* Si-C bond cleavage of the SiF3-CH2NH2 cluster by F⁻ in aqueous solution (pristine or plasma-exposed low-k film model), 3 additional explicit H₂O, etchant at 1 mol L⁻¹, associative reaction path: ωB97M-V/C-PCM//B3LYP-D4 (remark: this method missed its lab check; no saddle was found, so a constrained structure stands in for it) ΔG_TS1 referenced to the separate reactants (Si–O bond making and H transfer, T = 25 °C) 45.6 kJ/mol
* SiH3SiH2SiH2 adsorbed on the CH3O-precovered Si-terminated NbSi2(10-12) surface (7.8 CH3O/nm²), A = 1.53 nm²: rev-vdW-DF2 (remark: this method missed its lab check on clean surfaces; the surface itself rearranges; the layer rearranges into a higher form than its reference, and a lower one may exist; an adsorbed state may be short-lived) change in adsorption energy relative to the clean surface (positive = weaker binding) 1.88 eV
* the reaction CH3OH* → CH3O* + H* on Mo(321) precovered with 7.2 Cl per nm², 1.11 nm² cell: optB88-vdW//rev-vdW-DF2 (remark: not checked against measurements) reaction energy with each species adsorbed separately -1.13 eV
* MgO, substitutional Sc impurity at the Mg site (Sc_Mg), μ_tot(q = +1) = 0 μB, μ_tot(q = 0) = 1 μB: DFT-HSE06 (remark: from an extrapolated curve; such barriers missed their lab check, and real ones can be far lower) classical barrier for electron capture at charge state +1 (configuration-coordinate diagram) 0.20 eV, E_b (Marcus), electron capture, q = +1 0.20 eV
* Br-doped 2H-MoTe2 (P63/mmc) with 1.56% of Te sites substituted (4.1×10²⁰ cm⁻³), bulk, neutral dopants in a periodic supercell, pristine r2SCAN+rVV10 lattice constants, 3m site symmetry, SOC neglected: r²SCAN on r²SCAN+rVV10 geometries (remark: the same calculation in HSE06 missed its lab check; another form is close in energy, and other methods may prefer it) rigid-band optical mass m*_opt along c of the undoped crystal at matched electron density 0.562 m0, free-carrier optical mass for light polarized perpendicular to c (rigid-band host, equal electron concentration) 0.599 m0
* reaction RuO(PhEt)* → Ru(PhEt)* + O* on Ru(10-11), PhEt: ethylbenzene: harmonic transition-state theory on r²SCAN+rVV10//rev-vdW-DF2 (remark: the same calculation in rev-vdW-DF2 missed its lab check on barriers; an adsorbate's ring lies on the surface, and has nearly left its metal) log10 of the rate constant of the forward reaction in s⁻¹ at 200 °C 7.9, log10 of the rate constant of the forward reaction in s⁻¹ at 300 °C 8.9, log10 of the rate constant of the forward reaction in s⁻¹ at 400 °C 9.6
* amorphous InZnO_x (In/Zn = 1/3), O atom (bonded to 1 In and 3 Zn; 3.05 Å from the defect) at an O vacancy holding two H (charge +2; as one H on metal and a hydroxyl; the missing O was bonded to 4 Zn; nearest metals Zn at 1.9 Å, Zn at 1.9 Å, Zn at 2.1 Å, Zn at 3.2 Å and Zn at 3.4 Å): DFT-r2SCAN (remark: not checked against measurements; a learned potential made the glass; without the cell's charged background, about 0.2 eV higher per unit of positive charge; with the core hole its sign may differ) initial-state O 1s core-level shift (CLS) from the mean O binding energy in the defect-free film -0.06 eV, O 1s BE shift (initial state only, same atom, defective minus pristine) -0.07 eV
* gaseous SiCl3(OiPr), name: trichloro(isopropoxy)silane: binary-encounter-Bethe (BEB) theory on G0W0 levels//ωB97X-D3(BJ) (remark: not checked against measurements) total electron ionization cross section at 100 eV 21.7 Å², total electron ionization cross section at 200 eV 17.1 Å², total electron ionization cross section at 500 eV 9.95 Å², total electron ionization cross section at 1000 eV 6.00 Å²
* amorphous ZrO2/amorphous Al2O3 heterostructure, O atom (bonded to 1 Al at 1.76 Å and 2 Zr at 2.00 to 2.39 Å; 2.1 Å from the defect's centre; 0.4 Å into the amorphous ZrO2 from the interface) at an O vacancy (charge +1; spin moment 1 μB; 0.5 Å into the amorphous Al2O3 from the interface) in a stack: PBEsol ΔSCF on HSE06 geometries (remark: atoms' shifts narrowly missed their lab check; one small model of the interface) initial-state contribution to the O 1s core-level shift relative to the mean line position inside defect-free amorphous ZrO2 0.41 eV, ΔBE(O 1s), final-state component, w.r.t. avg. BE inside defect-free a-ZrO2 0.37 eV
* TiN (No. 225), vacancy-assisted Be migration, substituting for N, as a complex with a vacant N site: DFT-r2SCAN (remark: not checked against measurements; activation energies built on it missed their lab check) migration barrier in all three dimensions 2.46 eV, highest saddle-point energy for solute jumps, relative to the most stable solute–vacancy pair 2.30 eV
* amorphous HfO2 with 6.7 F per nm², surface Hf atom (bonded to 5 O and F, and to F of the adsorbate; 3.4 Å below the adsorbate-free surface's top heavy atom) beside intact adsorbed CHF3, coverage 0.84 per nm²: r²SCAN ΔSCF on r²SCAN+rVV10 geometries (remark: its lab check passed, but had no case like this; one small patch, and a learned potential made the glass; the surface is metastable, as it has a lower form; less sure for a transition metal in a compound) hafnium 4f7/2 core-electron binding energy shift (ΔCEBE) from the same level in the substrate 0.75 eV, initial-state Hf 4f7/2 chemical shift referenced to the substrate signal 0.63 eV, relaxation contribution to the Hf 4f7/2 chemical shift with respect to the substrate peak 0.12 eV
* GaAlAs2:Te (P-4m2, [Te] = 6.8×10²⁰ cm⁻³, 3.12% of As sites), non-SOC calculation, ordered alloy host at its undoped r2SCAN lattice constants, periodic neutral impurity array: HSE06 on r²SCAN geometries (remark: not checked against measurements) Γ-valley offset from the conduction band edge in the undoped material 0.051 eV, Gamma-valley energy shift with respect to the CB edge due to doping -0.010 eV, height of the conduction valley at 0.94 of the Γ-to-M distance above the conduction band minimum in the pristine host 0.254 eV, variation with doping of E_c − E_CBM for the valley at 0.94 of the way from Γ to M -0.014 eV
* clean Ta-terminated θ-TaN(0001), ordered monolayer of the thiol C18H38S (R-SH → RS* + ½ H2, R = octadecyl), coverage 3.84 molecules nm⁻², 2 per surface cell: r²SCAN+rVV10 on rev-vdW-DF2 geometries (remark: this kind of calculation missed its lab check; such changes were mostly too negative) WF shift vs. uncoated substrate -2.00 eV
* MoN (No. 62), interstitial Br (Br_i), Br_N plus the kicked-out N atom, p_Br2 = 1 bar, competing compounds not considered: r²SCAN+rVV10 on rescaled r²SCAN geometries (remark: not checked against measurements; the defect's cell may have distorted, which slightly raises its energy; the small cell strains the interstitial, raising its energy) common logarithm of the equilibrium Br-to-host atom ratio in solid solution at 100 °C -112.2, common logarithm of the equilibrium Br-to-host atom ratio in solid solution at 400 °C -64.5, common logarithm of the equilibrium Br-to-host atom ratio in solid solution at 800 °C -42.3
* Al(CH3)2Cl adsorbate on RuAl(100) (Al termination) precovered with acetylacetonate at 2.5 nm⁻², 1.61 nm² cell, acac: acetylacetonate: optB88-vdW//rev-vdW-DF2 (remark: the same calculation in rev-vdW-DF2 missed its lab check on clean surfaces) adsorption energy E_ads (negative = bound) -2.05 eV
* bare rutile SnO2(110), ordered monolayer of the phosphonic acid C7H9O3P (R-PO(OH)2 → RPO3H* + H*, R = benzyl, H* on a surface anion), 2.33 molecules per nm², 1 per cell: r²SCAN+rVV10 on rev-vdW-DF2 geometries (remark: not checked against measurements; sensitive to the slab's thickness; protons moved, so the layer isn't quite the equation's product) grafting energy per molecule from the vapour onto the ungrafted surface (favourable when negative) -4.56 eV
* OH-covered β-Ga2O3(010) (terminal hydroxyl density 5.8 nm⁻², bridging hydroxyl density 5.8 nm⁻²), Ga atom (in C4H10GaO; bonded to O and C, and to 2 O of the surface) of the adsorbed product of the step O-GaEt2* + N2O → O-GaEt(OEt)* + N2 (earlier: GaEt3 binds at O-H and loses Et as C2H6), surface coverage 0.73 nm⁻²: HSE06 ΔSCF on r²SCAN+rVV10 geometries (remark: not checked against measurements; the product may have lower forms) core-electron binding-energy shift, Ga 2p3/2, relative to Ga bonded to 3 C in GaEt3 gas 0.27 eV
* amorphous In-Ga-Zn oxide (In:Ga:Zn = 4:1:1), O atom (bonded to 3 In and 1 Zn; 3.66 Å from the defect) at an O vacancy (charge 0; the missing O was bonded to 4 In; nearest metals In at 1.8 Å, In at 2.1 Å, In at 2.2 Å, In at 2.8 Å and In at 3.5 Å): LAK on r²SCAN geometries (remark: such values missed their lab check; a learned potential made the glass; includes a lasting rearrangement of the glass) ¹⁷O quadrupolar coupling constant C_Q -3.35 MHz
* solid tungsten formation via WBr5(g) + 5/2 H2O(g) → W(s) + 5/4 O2(g) + 5 HBr(g): ωB97M(2) with measured sublimation enthalpies (remark: the same calculation in ωB97M-V missed its lab check) reaction enthalpy at 298 K 6.82 eV
* amorphous InGaO_x (In/Ga = 3/1), In atom (bonded to 5 O; 2.61 Å from the defect) at an O vacancy (charge +2; the missing O was bonded to 3 In and 1 Ga; nearest metals In at 2.0 Å, In at 2.0 Å, Ga at 2.2 Å, In at 2.6 Å and Ga at 3.7 Å): HSE06 on r²SCAN geometries (remark: such values missed their lab check, which had only other elements; a learned potential made the glass) ¹¹⁵In NQCC (C_Q) -159 MHz
* amorphous 1:3:2 indium-gallium-zinc oxide, O atom (neighbours Ga at 1.78 Å (which has 3 O), Zn at 2.01 Å (5 O), In at 2.12 Å (5 O); 2.69 Å from the defect) at an O vacancy holding one H (charge +1; as H on metal; the missing O was bonded to 2 Ga and 1 Zn; nearest metals Ga at 1.8 Å, Ga at 1.9 Å, Zn at 2.2 Å, Ga at 2.9 Å and Zn at 3.4 Å): LAK on r²SCAN geometries (remark: such values missed their lab check; a learned potential made the glass) ¹⁷O quadrupolar coupling constant C_Q 4.45 MHz, EFG asymmetry parameter η 0.88
* gaseous InCl2(NH3), name: amminedichloroindium: G0W0@ωB97X-D3(BJ)//ωB97X-D3(BJ) (remark: not checked against measurements) binding energy of occupied level 13 counted down from the HOMO, degenerate levels counted once 23.8 eV, binding energy of occupied level 14 counted down from the HOMO, degenerate levels counted once 24.9 eV, binding energy of occupied level 15 counted down from the HOMO, degenerate levels counted once 24.9 eV, binding energy of occupied level 16 counted down from the HOMO, degenerate levels counted once 24.9 eV, binding energy of occupied level 17 counted down from the HOMO, degenerate levels counted once 29.7 eV
* carbon on the oxygen site with added hydrogen near the interface of a-SiO2 on a-InGaZnO4, depth in a-InGaZnO4 = 6.4 Å, relative to interface 2: HISS (remark: one site in one model; a metastable level in HSE06; includes a wider rearrangement of the stack; an unsure charge correction; its depth differs with its charge; the same calculation in HSE06 missed its lab check) ε(+4/+3) − E_VBM, a-InGaZnO4 1.84 eV
* amorphous 1:2:1 indium-gallium-zinc oxide, In atom (bonded to 6 O; 3.69 Å from the defect) at interstitial H (charge -1; as H on metal; nearest metals Ga at 1.6 Å, Zn at 2.2 Å, Zn at 2.6 Å, Ga at 3.1 Å and Ga at 3.2 Å): DFT-r2SCAN (remark: such values missed their lab check, which had only other elements; a learned potential made the glass; usually not the lowest form at this charge; includes a lasting rearrangement of the glass) ¹¹⁵In NQCC (C_Q) -103 MHz, EFG asymmetry parameter η 0.85
* 3C-SiC, substitutional Cr impurity at the C site (Cr_C), q = +2, 2 unpaired spins, Cr relaxed into an interstitial-vacancy-like geometry: DFT-HSE06 (remark: from a small supercell, whose images affect the defect strongly) distance r(Cr–C) to the nearest C (counting atoms neighbouring Cr or its initial position) 2.01 Å, Cr–C distance for the 2nd to 3rd nearest C atoms among the neighbors of Cr and of its initial site 2.05 Å, interatomic distance from Cr to each of its 3 nearest Si among the neighbours of Cr and of its original site 2.23 Å, Cr–Si distance (4th to 5th nearest Si among the neighbors of Cr and of its initial site) 2.48 Å, Cr–Si distance (6th nearest Si among the neighbors of Cr and of its original site) 3.42 Å
* a-InGaZnO4 dosed with 6.0 HCl per nm², starting from the bare surface, recoil ejection of Cl from the surface, Cl coordinated to 1 Zn of the surface, topmost atom 0.59 Å higher, Cl kicked straight out along the normal, lateral cell area 1.16 nm², 0 K: PBEsol on r²SCAN geometries (remark: not checked against measurements; a learned potential made the glass) unrelaxed binding energy of Cl (cost of removal as a neutral atom, all atoms fixed) 4.71 eV
* Y2O3(111) (bixbyite), fluorinated with 9.3 F atoms per nm², etch step *YF3 + *O + HF(g) + H2O(g) → *YF3-F + *O-H + H2O(g) (HF splitting its H-F bond over YF3 and O, with H2O as the proton's relay), in-plane cell area of 1.94 nm²: r²SCAN+rVV10 (remark: not checked against measurements; an adsorbed atom ends beneath the surface; the surface has many forms, and lower ones may exist) rxn energy (sep. reactants → sep. products, best site found) -0.74 eV
* α-Al2O3(0001) bearing 15.3 bridging OH per nm² (hydroxylated), reaction O-H* + O-Mg(OH)* → (O)2Mg* + H2O (condensation; following O-H* + MgCp2 → O-Mg(C5H5)* + CpH and then O-Mg(C5H5)* + H2O → O-Mg(OH)* + CpH; the grafted Mg is bonded to one O and two OH of the surface), simulation cell of area 1.37 nm²: HSE06-D3(BJ)//r²SCAN+rVV10 slab LUMO energy relative to vacuum after the reaction step (any gaseous product removed) -0.77 eV
* SiO2 (amorphous, dried, strained and exposed Si, free OH: 1.4/nm²), N atom (bonded to 2 C and Hf, and to Si of the surface; one of 2 alike) of intact adsorbed HfCp(NMe2)3, surface coverage 0.69 nm⁻²: r²SCAN ΔSCF on r²SCAN+rVV10 geometries (remark: not checked against measurements; one small patch, and a learned potential made the glass; the surface is metastable, as it has a lower form; partly dissociated, with a bond stretched by over 18%) core-level N 1s binding-energy shift relative to N bonded to 2 C and Hf in gaseous HfCp(NMe2)3, a mean over 3 such atoms 2.01 eV, initial-state contribution to the N 1s core-level binding-energy shift relative to N bonded to 2 C and Hf in gaseous HfCp(NMe2)3, averaged over 3 such atoms 2.60 eV, final-state (screening) part of the N 1s shift relative to N bonded to 2 C and Hf in gaseous HfCp(NMe2)3, a mean over 3 such atoms -0.59 eV
* IrO2 (P42/mnm), interstitial Cl, another low site, Cl takes a site of O and pushes that atom out, Cl next to 3 Ir and 5 O, host O displaced off the lattice sites, 0.38 Å from the nearest ideal O site: DFT-r2SCAN (remark: rough, from a coarse k-mesh) defect relaxation volume 17.0 Å3
* amorphous InGaO_x (In/Ga = 2/1), Ga atom (bonded to 5 O; 3.87 Å from the defect) at two interstitial H from a split H2 (charge 0; as one H on metal and a hydroxyl; the metals nearest to either H are In at 1.7 Å, Ga at 2.5 Å, In at 2.7 Å, In at 2.8 Å and In at 3.0 Å): LAK on r²SCAN geometries (remark: such values missed their lab check; a learned potential made the glass) ⁷¹Ga C_Q 7.8 MHz
* O interstitial near the amorphous Al2O3/amorphous InGaZn4O7 interface, 0.1 Å inside a-Al2O3 from interface 1, coordinated by 2 O (q = +2) or by 2 Al and 3 Zn (q = -2): DFT-r2SCAN (remark: one site in one model; shallow levels aren't counted; includes a wider rearrangement of the stack; the defect moves or rebonds away from this site; its depth differs with its charge) thermodynamically stable charge state with E_F at the valence band maximum of amorphous InGaZn4O7 2 e, defect charge state with the Fermi level at the conduction band edge of amorphous InGaZn4O7 -2 e